Calculated properties

Formula & System & Theory & Remark & Result \\
\hline
clean (110) facet of W & reaction AlCl3 → AlCl2* + Cl*, 1.13 nm² cell, gas at 10 Pa & transition-state theory on r2SCAN+rVV10 & this method missed its lab check on sticking probabilities; an upper limit; no saddle was found & lg of the reactive collision probability at the surface at 250 °C 0.0 \\
reaction RhCl(PF3)2(g) + SiH4(g) → Rh(SiH3)(PF3)2(g) + HCl(g) & - & transition-state theory with Eckart tunneling on ωB97M-V//ωB97X-D3(BJ) & not checked against measurements & high-pressure-limit log₁₀(reaction efficiency per collision) at 100 °C -6.0; high-pressure-limit log₁₀(reaction efficiency per collision) at 200 °C -5.5; high-pressure-limit log₁₀(reaction efficiency per collision) at 300 °C -5.1; high-pressure-limit log₁₀(reaction efficiency per collision) at 400 °C -4.8 \\
gas-phase reaction MoCl5 + B(OH)(OSiH3)2 → Mo(OB(OSiH3)2)Cl4 + HCl & second reactant: a molecular model of boron's hydroxyl; surface modeled: silica & transition-state theory with Eckart tunneling on ωB97M-V//ωB97X-D3(BJ) & not checked against measurements & high-pressure-limit log₁₀(reaction efficiency per collision) at 100 °C -9.8; high-pressure-limit log₁₀(reaction efficiency per collision) at 200 °C -9.1; high-pressure-limit log₁₀(reaction efficiency per collision) at 300 °C -8.7; high-pressure-limit log₁₀(reaction efficiency per collision) at 400 °C -8.4 \\
amorphous HfO$_2$ with 6.7 OH/nm² & reaction O-H* + Ta(NMe2)5 → O-Ta(NMe2)4* + HNMe2 (Ta(NMe2)5 = pentakis(dimethylamido)tantalum), 1.19 nm² cell, gas at 10 Pa & transition-state theory on ωB97M-V//r2SCAN+rVV10 & r2SCAN+rVV10 missed its lab check on sticking probabilities; a lower, reacted state exists; an upper limit; no saddle was found; one patch of a glass that a learned potential made & lg of the reactive collision probability at the surface at 250 °C 0.0 \\
MoO$_2$Br$_2$ + AlH$_3$ → MoH(O)$_2$Br + AlH$_2$Br (gas-phase ligand exchange) & - & transition-state theory with Eckart tunneling on ωB97M-V//ωB97X-D3(BJ) & not checked against measurements; in ωB97M-V at 300 °C it's limited by collisions, so only an upper bound; overstated, as the saddle lies below the reactants & high-pressure-limit log₁₀(reaction efficiency per collision) at 100 °C 0.0; high-pressure-limit log₁₀(reaction efficiency per collision) at 200 °C 0.0; high-pressure-limit log₁₀(reaction efficiency per collision) at 300 °C 0.0; high-pressure-limit log₁₀(reaction efficiency per collision) at 400 °C 0.0 \\
bare Mo(110) & reaction MoCl5 → MoCl4* + Cl* at a full inhibitor layer of C6H6 (bound by C6H6 → C6H5* + ½ H2; 2.6 per nm²), 1.54 nm² cell, gas at 10 Pa & transition-state theory on r2SCAN+rVV10 & not checked against measurements; an upper limit; the inhibitors move aside, over an unknown barrier; with estimated vibrations & lg of the reactive collision probability at the surface at 400 °C 0.0 \\
clean TiN (100) facet & reaction Mo(NtBu)2(NMe2)2 → Mo(NtBu)2(NMe2)* + NMe2* (Mo(NtBu)2(NMe2)2 = bis(tert-butylimido)bis(dimethylamido)molybdenum) at a full inhibitor layer of aniline (bound by aniline → C6H6N* + ½ H2; 4.5 per nm²), 1.78 nm² cell, gas at 10 Pa & transition-state theory on r2SCAN+rVV10 & not checked against measurements; from a constrained structure, not a true saddle; with estimated vibrations & lg of the reactive collision probability at the surface at 250 °C -57.8 \\
formation of RuH(CH$_2$CHCH$_2$)$_2$(SiHCl$_2$) from Ru(CH$_2$CHCH$_2$)$_2$ and SiH$_2$Cl$_2$ by gas-phase oxidative addition & - & transition-state theory with Eckart tunneling on ωB97M-V//ωB97X-D3(BJ) & this method missed its lab check on rates; in ωB97M-V at 300 °C it's limited by collisions, so only an upper bound; overstated, as the saddle lies below the reactants; may be far slower at low pressure & high-pressure-limit log₁₀(reaction efficiency per collision) at 100 °C 0.0; high-pressure-limit log₁₀(reaction efficiency per collision) at 200 °C 0.0; high-pressure-limit log₁₀(reaction efficiency per collision) at 300 °C 0.0; high-pressure-limit log₁₀(reaction efficiency per collision) at 400 °C 0.0 \\
gas-phase reaction HfI4 + Si(NH2)4 → Hf(NHSi(NH2)3)I3 + HI & second reactant: a molecular model of an amino group; surface modeled: silicon nitride & transition-state theory with Eckart tunneling on ωB97M-V//ωB97X-D3(BJ) & not checked against measurements; the pair has a much lower bound form, so the molecule may stay on the site instead; another of the model's groups binds in the highest saddle, which may lie too low; overstated, as the saddle lies below the reactants; the pair may be trapped as a complex & high-pressure-limit log₁₀(reaction efficiency per collision) at 100 °C -2.6; high-pressure-limit log₁₀(reaction efficiency per collision) at 200 °C -3.3; high-pressure-limit log₁₀(reaction efficiency per collision) at 300 °C -3.7; high-pressure-limit log₁₀(reaction efficiency per collision) at 400 °C -3.9 \\
WOF$_4$ + SiH$_2$Cl$_2$ → WOClF$_3$ + SiH$_2$ClF (gas-phase ligand exchange) & - & transition-state theory with Eckart tunneling on ωB97M-V//ωB97X-D3(BJ) & not checked against measurements; part of the path wasn't followed, so the barrier may be higher & high-pressure-limit log₁₀(reaction efficiency per collision) at 100 °C -12.0; high-pressure-limit log₁₀(reaction efficiency per collision) at 200 °C -10.6; high-pressure-limit log₁₀(reaction efficiency per collision) at 300 °C -9.6; high-pressure-limit log₁₀(reaction efficiency per collision) at 400 °C -8.9 \\
the gas-phase oxidative addition Ru(Me-amd)2(CO) + HCl → RuH(Me-amd)2Cl(CO) & Me-amd: N,N'-dimethylacetamidinate & transition-state theory with Eckart tunneling on ωB97M-V//ωB97X-D3(BJ) & this method missed its lab check on rates; part of the path wasn't followed, so the barrier may be higher; one step's saddle wasn't found in DFT; overstated, as the saddle lies below the reactants; may be far slower at low pressure & high-pressure-limit log₁₀(reaction efficiency per collision) at 100 °C -1.1; high-pressure-limit log₁₀(reaction efficiency per collision) at 200 °C -1.6; high-pressure-limit log₁₀(reaction efficiency per collision) at 300 °C -2.0; high-pressure-limit log₁₀(reaction efficiency per collision) at 400 °C -2.2 \\
the gas-phase ligand exchange SiCl(CH3)3 + AlH3 → SiHCl(CH3)2 + AlH2(CH3) & - & transition-state theory with Eckart tunneling on ωB97M-V//ωB97X-D3(BJ) & not checked against measurements & high-pressure-limit log₁₀(reaction efficiency per collision) at 100 °C -18.2; high-pressure-limit log₁₀(reaction efficiency per collision) at 200 °C -15.4; high-pressure-limit log₁₀(reaction efficiency per collision) at 300 °C -13.5; high-pressure-limit log₁₀(reaction efficiency per collision) at 400 °C -12.2 \\
the gas-phase reaction HfCpCl3 + SiH3OSiOSiH3 → Hf(SiCl(OSiH3)2)CpCl2 & second reactant: a molecular model of a twofold Si, which is a silylene; surface modeled: silica & transition-state theory with Eckart tunneling on ωB97M-V//ωB97X-D3(BJ) & not checked against measurements; another of the model's groups binds in the highest saddle, which may lie too low; overstated, as the saddle lies below the reactants & high-pressure-limit log₁₀(reaction efficiency per collision) at 100 °C -3.1; high-pressure-limit log₁₀(reaction efficiency per collision) at 200 °C -4.2; high-pressure-limit log₁₀(reaction efficiency per collision) at 300 °C -4.8; high-pressure-limit log₁₀(reaction efficiency per collision) at 400 °C -5.3 \\
amorphous WO3 with 4.1 OH per nm² (a model of tungsten's native oxide) & reaction O-H* + Hf(NEtMe)4 → O-Hf(NEtMe)3* + HNEtMe (Hf(NEtMe)4 = tetrakis(ethylmethylamido)hafnium), 1.46 nm² cell, gas at 10 Pa & transition-state theory on optB88-vdW//r2SCAN+rVV10 & r2SCAN+rVV10 missed its lab check on sticking probabilities; an upper limit; no saddle was found; one patch of a glass that a learned potential made & lg of the reactive collision probability at the surface at 250 °C 0.0 \\
OH-terminated a-MoO$_3$ (4.1 OH/nm²) as a model for molybdenum native oxide & reaction [C4H9O3P]H* + HfCl4 → [C4H9O3P]HfCl3* + HCl at a full inhibitor layer of butylphosphonic acid (bound by BuPO3H2 + OH* → PC4H10O3* + H2O; 3.4 per nm²), 1.46 nm² cell, gas at 10 Pa & transition-state theory on optB88-vdW//r2SCAN+rVV10 & not checked against measurements; from a constrained structure, not a true saddle; one patch of a glass that a learned potential made; with estimated vibrations & lg of the reactive collision probability at the surface at 250 °C 0.0 \\
bare Ru(0001) & reaction SiH(NMe2)3 → Si(NMe2)3* + H* (SiH(NMe2)3 = tris(dimethylamino)silane) at a full inhibitor layer of aniline (bound by aniline → C6H6N* + ½ H2; 1.9 per nm²), less one molecule per cell,, 1.57 nm² cell, gas at 10 Pa & transition-state theory on rev-vdW-DF2//r2SCAN+rVV10 & not checked against measurements; an upper limit; with estimated vibrations & lg of the reactive collision probability at the surface at 250 °C 0.0 \\